First-principles data

With HSE06, we obtain for Hf on the Ti site (HfTi) in ZrTi6Sb6 in P6/mmm (1 in 12) an electronic DOS in a window of about ±0.4 eV centered on the Fermi energy of 0.358 states/eV per atom.
With SOGGA, we obtain for Ag on the Zr site (AgZr) in AlB2-type ZrB2 in P6/mmm (1 in 8) an electronic DOS in a window of about ±0.4 eV centered on the Fermi energy of 0.162 states/eV per atom.
Calculations on a neutral vacant Te site (VTe) (site 2 of 3) in Sc5Te8 in C2/m (26-atom cell) with MS1 yield an electronic DOS in a window of about ±0.4 eV centered on the Fermi energy of 0.033 states/eV per atom.
With OFR2, we obtain for neutral Rh on the Pt site (RhPt) in Sr2Rh3Pt in R-3m (24-atom cell) an electronic DOS in a window of about ±0.4 eV centered on the Fermi energy of 1.023 states/eV per atom.
With SOGGA, we obtain for MgPt12Ga3 in P4/mmm an electronic DOS in a window of about ±0.4 eV centered on the Fermi energy of 0.629 states/eV per atom.
With r2SCAN, we obtain for Hf5Ti3Ru2 in P1 an electronic DOS in a window of about ±0.4 eV centered on the Fermi energy of 1.029 states/eV per atom and a ΔH_mix relative to Ti4Ru (I4/m) and Hf4Ru (I4/m) of 27.82 meV/atom.
With HSE06, we obtain for BaSr4Ca4 in I4/mmm an electronic DOS in a window of about ±0.4 eV centered on the Fermi energy of 0.982 states/eV per atom.
With r2SCAN-L, we obtain for Ta3B2 in P4/mbm an electronic DOS in a window of about ±0.4 eV centered on the Fermi energy of 0.279 states/eV per atom.